1. one Cs adatom on free-standing monolayer 1H-MoS2 with one Mo replaced by Re: RPBE on r²SCAN+rVV10 geometries (remark: the same calculation in r2SCAN+rVV10 missed its lab check) binding strength at the deepest site, measured from the isolated atom (positive if bound) 1.40 eV, saddle-point energy for permeation relative to the free atom 12.23 eV, energy of the most strongly bound site measured from the adatom state on the pristine sheet -0.02 eV, transition-state energy for passing through the sheet, relative to an adatom on the pristine sheet 13.61 eV